Calculated properties

cleavage of the Si–Si bond in the Si cluster model SiH(SiH3)2-SiH3 by aqueous F⁻, extra explicit waters: 3, etchant: 1 M, mechanism: associative | ωB97M-V/C-PCM//B3LYP-D4 (remark: this method missed its lab check; the change with temperature is unreliable) | log10 of the pseudo-first-order Eyring rate constant per bond in s⁻¹ at 80 °C and 1 mol/L etchant: -3.9
dissociative electron attachment to gas-phase MgH(NiPr2) producing MgH⁻ and NiPr2 | ωB97M-V//ωB97X-D3(BJ) (remark: not checked against measurements) | reaction threshold energy from thermochemistry at 0 K: 2.31 eV
surface obtained by adding 8.4 Cl atoms per nm² to bare Cu(110), recoil ejection of CuCl from the surface, whole-group outward normal kick of CuCl (shared ligands counted), surface bonds 7 Cu-Cu + 1 Cu-Cl + 2 Cl-Cu, Cu depth 1.82 Å below the highest atom, 0.72 nm² cell at 0 K | PBEsol on r²SCAN geometries (remark: the same calculation in r2SCAN missed its lab check on differences between elements' cohesive energies) | unrelaxed removal energy of neutral CuCl (all atoms fixed): 4.24 eV
α-cristobalite SiO2(101) with 4.9 single silanols per nm², band of the O-H stretch of weakly hydrogen-bonded OH bonded to Si (the lower in wavenumber of 2 such; one mode per cell) at the reacting site after the step Sn-O-H* + HfCl4 → Sn-O-HfCl3* + HCl (earlier: SnCl4 binds at O-H and loses Cl as HCl, then H2O replaces the grafted group's Cl with OH, releasing HCl (three times)), 1.6 nm² cell | rev-vdW-DF2 (remark: such values missed their lab check in r2SCAN+rVV10; the product may have lower forms) | harmonic frequency: 3553 cm-1
m-phase HfO2(001) contacted on both sides by Ti3AlC(001), O atom (bonded to 1 Ti at 1.99 Å and 2 Hf at 2.00 to 2.21 Å; 3.2 Å from the defect's centre; 1.9 Å into the monoclinic HfO2(001) from the electrode's outer plane) at C on O's site (1.5 Å outside the electrode's outer plane) in a stack | r²SCAN ΔSCF (remark: atoms' shifts narrowly missed their lab check; one small model of the interface; atoms move off their sites; the stack's own moments are left out) | EB(O 1s, with defect) − EB(O 1s, same atom without defect): -0.32 eV
reaction Rh(CH2CHCHCH2)(Cp)* → Rh(CH2CHCCH2)(Cp)* + H* on Rh(111) precovered with 12.7 H per nm², supercell area of 1.57 nm² | harmonic transition-state theory on r²SCAN+rVV10//rev-vdW-DF2 (remark: the same calculation in rev-vdW-DF2 missed its lab check on clean surfaces' barriers; an adsorbate's ring lies on the surface, and has nearly left its metal; an adsorbed state may be short-lived; the barrier may be too high, as the path starts above the reactants' lowest state; the slab's lower magnetic state isn't used; may be too fast, as any rise to the separated fragments isn't counted) | log10(k1/s⁻¹), forward step, T = 200 °C: -2.9 | log10(k1/s⁻¹), forward step, T = 300 °C: -0.1 | log10(k1/s⁻¹), forward step, T = 400 °C: 1.9
reaction RuCp2(g) + 15/4 Al(CH3)3(g) → RuAl(s) + 11/4 AlCp(g) + 15/2 CH4(g) | ωB97M(2) with measured sublimation enthalpies and rev-vdW-DF2's formation energy of the solid (remark: the same calculation in ωB97M-V missed its lab check) | reaction enthalpy ΔH at T = 298 K: -1.16 eV
reaction Hf(MeCp)* → Hf(cyclo[C(CH2)CHCHCHCH])* + H* on Hf/N-terminated HfN(100) | harmonic transition-state theory on RPBE//rev-vdW-DF2 (remark: the barrier may be too low, as DFT didn't follow the whole path) | log10(k1/s⁻¹), forward step, T = 200 °C: 3.7 | log10(k1/s⁻¹), forward step, T = 300 °C: 5.2 | log10(k1/s⁻¹), forward step, T = 400 °C: 6.3 | log10 of the site-normalized backward rate constant in s⁻¹ at unit coverages, 300 °C: 3.5
ZrN [Fm-3m], free-standing 1.03 nm diameter [100] nanowire, 32 atoms per repeat, as Zr16N16 | PBEsol on rescaled r²SCAN geometries (remark: this method missed its lab check on elements' work functions) | WF: 2.35 eV
B diffusion in bulk Ir | r2SCAN meta-GGA (remark: this method missed its lab check) | relative stability of substitutional B (energy above the lowest-energy B state there): 0.61 eV | energy difference between interstitial B and the most stable state of B there: 0.00 eV
Si0.5Ge0.5(100)-(2×1), with one H on each dimer atom, etch step (*Ge)SiH3 + *Ge-H → *Ge + *Ge + SiH4(g) (SiH4 leaving, with a neighbour's H; once the site has reacted with 2 H2), at the Si that starts bonded to H at 1.48, H at 1.48, H at 1.49 and Ge at 2.39 Å, whose 2.39 Å bond breaks, 1.22 nm² cell | transition-state theory on HSE06-D3(BJ)//r²SCAN+rVV10 (remark: r2SCAN+rVV10 missed its lab check on barriers; one random arrangement of the alloy) | common logarithm of the barrier-crossing rate coefficient in s⁻¹ at 25 °C: -12.3 | common logarithm of the barrier-crossing rate coefficient in s⁻¹ at 250 °C: -1.0 | common logarithm of the barrier-crossing rate coefficient in s⁻¹ at 600 °C: 5.0
monoclinic HfO2 [P21/c], Cu on Hf's site, charge -2, 1 unpaired electron, Cu relaxed off the site, no free-carrier scattering, 1e20 defects/cm³, averaged over directions | HSE06 (partly with r²SCAN force constants) + T-matrix and Boltzmann transport (remark: the same calculation in r2SCAN missed its lab check on dopants that give free carriers; the defect's scattering is probably a little low; leaves out scattering by the defect's spin or reorientation; the host's anharmonic force constants fit less well than usual) | phonon thermal conductivity at 300 K with mean free paths limited to 20 nm by boundary scattering: 4.60 W/(m K) | phonon thermal conductivity at 300 K with mean free paths limited to 100 nm by boundary scattering: 6.76 W/(m K) | phonon thermal conductivity at 300 K with mean free paths limited to 1000 nm by boundary scattering: 9.25 W/(m K)
amorphous gallium-zinc oxide (1:1 Ga:Zn), O atom (bonded to 2 Ga and 1 Zn; 3.86 Å from the defect) at an O vacancy holding one H (charge -1; as H on metal; the missing O was bonded to 2 Ga and 1 Zn; nearest metals Zn at 1.7 Å, Ga at 1.9 Å, Zn at 2.5 Å, Zn at 3.0 Å and Ga at 3.1 Å) | LAK on r²SCAN geometries (remark: such values missed their lab check; a learned potential made the glass; metals trap two of the electrons; includes a lasting rearrangement of the glass) | ¹⁷O quadrupole coupling constant (C_Q): 5.69 MHz
bulk AlSb (F-43m) in which S substitutes for 6.25% of the Sb (N_S = 1.1×10²¹ cm⁻³), ordered doping with neutral centers, lattice parameters constrained to undoped r2SCAN+rVV10 values, excluding spin-orbit coupling | HSE06 on r²SCAN geometries (remark: not checked against measurements; its carriers are neither clearly free nor bound) | calculated average in-gap impurity band energy relative to the VBM: 1.74 eV | calculated E_min − E_VBM for the impurity band in the gap: 1.37 eV | calculated upper edge of the dopant-induced band in the gap with respect to the valence-band maximum: 1.97 eV | in-gap impurity band (IB) occupancy: 53 % | S site-projected character of the impurity band (IB) within the bandgap: 7 % | weight of the in-gap impurity band on the neighbors of S: 21 %
zinc blende ZnO doped with Sn on 2.08% of cation sites, charge-compensated by cation vacancies on 2.08% of cation sites, fully relaxed, single Zn46SnO48 SQS | DFT-LDA (remark: not checked against measurements) | E − Ewz: 22.8 meV per formula unit
cleavage of the Si–Si bond in the Si cluster model SiF3-SiH(SiH3)2 by aqueous F⁻, microsolvated by 3 extra waters, 1 mol/L etchant, associative route, not the most favorable path found | PBE0-D3(BJ)/SMD//B3LYP-D4 (remark: this method missed its lab check; rough, as a constrained structure stands in for a saddle) | ΔG‡ at 25 °C (maximum rise in G from the reactants or any prior minimum): 60.3 kJ/mol
gaseous NbF5(PMe3), name: pentafluoro(trimethylphosphine)niobium | B2GP-PLYP-D3(BJ)//ωB97X-D3(BJ) (remark: not checked against measurements) | ionization energy without geometry relaxation: 10.06 eV | adiabatic ionization potential (cation consists of loosely bound fragments): 8.63 eV | vertical electron affinity: 0.53 eV | EA (adiabatic): 1.32 eV | vertical detachment energy (VDE) of the anion: 1.91 eV
the reaction N2H4* → NH2NH* + H* on Mo(321) precovered with 2.7 CH2CHCH2 per nm², 1.11 nm² cell | harmonic transition-state theory on rev-vdW-DF2 (remark: this method missed its lab check on clean surfaces' barriers) | log10 of the site-normalized backward rate constant in s⁻¹ at unit coverages, 300 °C: 0.7
amorphous In-Ga-Zn oxide (In:Ga:Zn = 1:2:1), O atom (bonded to 2 Ga and 1 Zn; 3.36 Å from the defect) at an O vacancy (charge +2; the missing O was bonded to 1 In, 1 Ga and 1 Zn; nearest metals Zn at 2.5 Å, In at 2.8 Å, Ga at 2.9 Å, Ga at 3.2 Å and Zn at 3.3 Å) | HSE06 on r²SCAN geometries (remark: such values missed their lab check; a learned potential made the glass) | ¹⁷O quadrupole coupling constant (C_Q): 4.72 MHz
InSb (indium antimonide) [F-43m, #216], (111)[1-10] shear loading, all other σij = 0 | r2SCAN meta-GGA | minimum eigenvalue of the acoustic tensor at 24.5% shear strain: 3.5 GPa
wurtzite ZnO [P63mc], Bi on Zn's site, net spin 1 μB at charge +2 and 0 μB at charge +1 | HSE06 hybrid DFT (remark: such values missed their lab check) | emission linewidth at 0 K for electron capture by the +2 charge state: 0.44 eV
gas-phase dissociative electron attachment e⁻ + Sc(NMe2)3 → Sc(NMe2)2⁻ + NMe2 | ωB97M-V//ωB97X-D3(BJ) (remark: not checked against measurements) | reaction threshold energy from thermochemistry at 0 K: 3.14 eV
carbon-doped GaAlAs2 (P-4m2) containing 6.8×10²⁰ cm⁻³ of substitutional C_Ga (6.25% of that sublattice), periodically doped ordered alloy, neutral dopants in the -42m-symmetric configuration, cell held at the pristine r2SCAN size and shape | r2SCAN meta-GGA (remark: not checked against measurements) | mean nearest-neighbour distance of carbon: 2.167 angstrom | magnitude of the C off-centring from the lattice site: 0.00 angstrom | magnetic moment per dopant atom: 0.77 μ_B | mean undoped-host bond length at the substitution site: 2.460 angstrom
the reaction SiH3N(CH3)2* → N(CH3)2* + SiH3* on Si-terminated tetragonal WSi2(112) precovered with 12.9 O per nm², 1.24 nm² cell | harmonic transition-state theory on rev-vdW-DF2 (remark: this method missed its lab check on clean surfaces' barriers; the surface itself rearranges; may include a further rebuilding of the surface; may be too fast, as any rise to the separated fragments isn't counted) | log10(k1/s⁻¹), forward step, T = 200 °C: -5.3 | log10(k1/s⁻¹), forward step, T = 300 °C: -2.1 | log10(k1/s⁻¹), forward step, T = 400 °C: 0.2 | log10 of the reactive sticking probability at 300 °C, assuming no blocking by the layer: -9.1